DFT results

r2SCAN predicts that the (112)[1-10] symmetric tilt grain boundary in C11b MoSi2 (pulled along its normal at 0 K with the lateral lattice held, 42-site bicrystal 4.5 Å across at its narrowest with boundaries 14 Å apart, 450 eV cutoff) has a σ̄_lat at peak normal stress, tension positive of 7.5 GPa and a shear stress on the boundary plane at the peak normal stress of 0.0 GPa.